Calculated properties

BaSm2O3 (P-3m1), on the lattice of BaLa2O3 by MACE-MPA-0 (machine-learned potential) (remark: without LO-TO splitting) => ω$_{max}$(Γ) 261 1/cm
CuCdGaS$_{3}$ (Cm, no. 8), +3% isotropic strain within the (001) plane by DFT (PBEsol) => strain-induced change in total energy 10.55 meV/atom, mean in-plane normal stress in the tension-positive convention 2.744 GPa
LiAlS$_{2}$ (P$\bar{3}$m1, no. 164) by DFT (PBEsol) => theoretical E$_{g}$ 2.63 eV
AgPt (P4/nmm, no. 129), SL with (m, n) = (2, 2) by PET-OMAD-S (machine-learned potential) => atomic volume 15.7 A^3/atom
TiV2CN2 (P-3m1), on the lattice of TiNb2CN2 by DFT-LDA => theoretical E$_{g}$ 0.00 eV
TiSiC$_{2}$ (R3m, no. 160) by DD-RSH-CAM => theoretical E$_{g}$ (direct) 2.155 eV
ZrPd$_{2}$P$_{2}$ (P$\bar{3}$m1, no. 164) by LAK => E$_{form}$ -0.80 eV per atom
YAgS$_{2}$ (Pmm2, no. 25) by DFT (PBEsol) => N(E) within ~0.2 eV of E$_{F}$ 0.106 states/eV per atom, shear modulus (VRH average) 28.94 GPa, polycrystalline Young's modulus (Hill) 76.10 GPa, Poisson's ratio from the Hill-averaged bulk and shear moduli 0.315, polycrystalline longitudinal elastic wave velocity v$_{l}$ 4.457 km s⁻¹, transverse acoustic velocity v$_{T}$ in polycrystalline form 2.317 km s⁻¹
Rb2LiMoF6 (Fm-3m) by MS0 => atomic volume 14.6 A^3/atom
ordered Rb$_{0.5}$Na$_{0.25}$Li$_{0.25}$Br (P4mm, no. 99) by HSE06 hybrid DFT => largest normal-mode wavenumber at the simulation cell's Brillouin-zone center 324.8 1/cm
Y$_{4}$SnN$_{2}$S (P$\bar{6}$m2, no. 187) by HSE06 hybrid DFT => E$_{form}$ -1.63 eV per atom
TaNbV3 (Cm), at 3 GPa by HSE12s => theoretical E$_{g}$ 0.00 eV